Simulation summary

Ni on B's site in cubic BAs (space group F-43m) (charge +1) was studied in DFT-r2SCAN (remark: rough, as its electronic state depends on the k-points), where its on-site IFC of Ni (softest axis) equals 13.1 eV/Å², its on-site IFC of Ni (intermediate axis) equals 13.2 eV/Å² and its Ni self-force constant along the stiffest principal axis equals 22.1 eV/Å².

A Ni_i center in sapphire (Al2O3) (neutral) was studied in DFT-r2SCAN, where its on-site IFC of Ni (softest axis) equals 7.1 eV/Å², its on-site IFC of Ni (intermediate axis) equals 15.5 eV/Å² and its Ni self-force constant along the stiffest principal axis equals 30.7 eV/Å².